DFT results

compound, space group, theory, result
HfPbRb2S4, C2/c, r2SCAN+rVV10, mean Bader charge on rubidium atoms 0.80 e; mean Bader charge on lead atoms 1.06 e; mean Bader charge on hafnium atoms 2.26 e; mean Bader charge on sulfur atoms -1.23 e
Sn4AgPt3Ca2, P-4m2, r2SCAN, "resistivity × MFP, worst axis 39.6 ×10⁻¹⁶ Ω m²"